We ran HSE06 on Cd incorporated on the Ta sublattice (Cd_{Ta}) in trigonal Ta2N (P-31m) (1 in 18) (remark: doubtful: it includes the strain energy of another functional's geometry) and found that its substitution energy is 3.57 eV.
When P incorporated on the Si sublattice (P_{Si}) (site 2 of 3) in trigonal VSiC2 (P3m1) (1 in 12) is calculated with PBEsol, the substitution energy is 0.51 eV.
We ran BEEF-vdW on Cs incorporated on the Rb sublattice (Cs_{Rb}) in tetragonal ordered Rb0.8K0.2F (I4/m) (1 in 12) (remark: doubtful: it includes the strain energy of another functional's geometry) and found that its substitution energy is 0.12 eV.
We ran PET-MAD-S 1.6 (machine-learned potential) on Bi incorporated on the Sb sublattice (Bi_{Sb}) (site 2 of 3) in monoclinic Al4B2As3Sb3 (Cm) (1 in 9) and found that its substitution energy is 0.72 eV.
We ran PBEsol on As incorporated on the Fe sublattice (As_{Fe}) in tetrataenite (NiFe) (1 in 16) and found that its substitution energy is -0.35 eV.
When Ga incorporated on the B sublattice (Ga_{B}) in tetragonal Sc2CrIr5B2 (P4/mbm) (1 in 8) is calculated with PET-OMat-S (machine-learned potential), the substitution energy is 1.46 eV.
We ran BEEF-vdW on Mn incorporated on the Co sublattice (Mn_{Co}) in tetragonal Mo2IrCo (P4/mmm) (1 in 8) (remark: doubtful: it includes the strain energy of another functional's geometry) and found that its substitution energy is 0.19 eV.
We ran PET-OMat-S (machine-learned potential) on Er substituting for Nb in palmierite-type Ba3Nb2O8 (R-3m) (1 in 4) and found that its substitution energy is 4.42 eV.
When Si incorporated on the Ga sublattice (Si_{Ga}) (site 3 of 6) in monoclinic Ga6PAs5 (Pm) (1 in 12) is calculated with WC (remark: doubtful: it includes the strain energy of another functional's geometry), the substitution energy is 1.15 eV.
We ran AM05 on Br incorporated on the S sublattice (Br_{S}) (next to 3 Mg and 3 Pb) in monoclinic Mg2Pb3S3Se2 (C2/m) (1 in 9) (remark: doubtful: it includes the strain energy of another functional's geometry) and found that its substitution energy is 0.61 eV.
We ran r2SCAN on N incorporated on the O sublattice (N_{O}) (5-fold site) in monoclinic Sr2CrNbO6 (C2/m) (1 in 18) (remark: not the ground state; doubtful) and found that its substitution energy is 4.49 eV.
When In incorporated on the Ga sublattice (In_{Ga}) (4-fold site) in trigonal Ga2Al4N3P3 (P3m1) (1 in 8) is calculated with WC (remark: doubtful: it includes the strain energy of another functional's geometry), the substitution energy is 1.24 eV.
We ran PET-OMat-S (machine-learned potential) on Re incorporated on the Bi sublattice (Re_{Bi}) in anti-ThCr2Si2-type La2BiO2 (1 in 5) and found that its substitution energy is 5.31 eV.
We ran PBEsol on Zr incorporated on the Ta sublattice (Zr_{Ta}) (next to 7 Mo and 7 Ta) in rhombohedral Ta3Mo2 (R-3m) (1 in 21) and found that its substitution energy is 0.54 eV.
We ran r2SCAN+D3(BJ)-ATM on Mo incorporated on the W sublattice (Mo_{W}) in cubic WN2 (Fd-3m) (1 in 8) and found that its substitution energy is 0.61 eV.
We ran r2SCAN on Ag incorporated on the Pd sublattice (Ag_{Pd}) in hexagonal Ca2PdCuP2 (P-6m2) (1 in 4) and found that its substitution energy is 0.95 eV.
We ran vdW-DF on Zn incorporated on the In sublattice (Zn_{In}) in cubic HfPdAgIn (F-43m) (1 in 8) (remark: doubtful: it includes the strain energy of another functional's geometry) and found that its substitution energy is -0.33 eV.
When Pt incorporated on the Ru sublattice (Pt_{Ru}) in rhombohedral BaRuIn3 (R-3m) (1 in 7) is calculated with PBEsol, the substitution energy is -0.80 eV.
When Rb substituting for Sr (site 2 of 3) in Sr3Mn2FeO9 (P3m1) (1 in 9) is calculated with r2SCAN-L (remark: doubtful: it includes the strain energy of another functional's geometry), the substitution energy is 4.75 eV.
When S substituting for Te in Rb2TeCl2Br4 (I4/m) (1 in 4) is calculated with r2SCAN, the substitution energy is 2.42 eV.
When Zn substituting for Al (next to 4 As) in In3Al2As4Sb (C2) (1 in 6) is calculated with SevenNet-l3i5 (machine-learned potential), the substitution energy is 0.36 eV.
When Sn substituting for In in InGaAl2O6 (R-3) (1 in 4) is calculated with HSE06, the substitution energy is 2.37 eV.
When Sn incorporated on the Fe sublattice (Sn_{Fe}) in monoclinic Rb3FeO3 (C2/m) (1 in 6) is calculated with mBEEF (remark: doubtful: it includes the strain energy of another functional's geometry), the substitution energy is 0.86 eV.
We ran MACE-MPA-0 (machine-learned potential) on Ta substituting for Sn (site 2 of 2) in Ba4Sn3O10 (I4/mmm) (1 in 6) and found that its substitution energy is -4.83 eV.